- amorphous-phase InGaZnO4, Ga atom (bonded to 4 O; 2.91 Å from the defect) at interstitial H (charge -1; as a hydroxyl; nearest metals In at 2.5 Å, Ga at 2.6 Å, Ga at 2.7 Å, In at 2.8 Å and Ga at 2.9 Å): r²SCAN (remark: such values missed their lab check; a learned potential made the glass; metals trap two of the electrons, and in HSE06 such forms are almost never as stable as charge +1) nuclear quadrupole coupling constant C_Q of ⁷¹Ga 16.8 MHz, electric-field-gradient (EFG) asymmetry η 0.83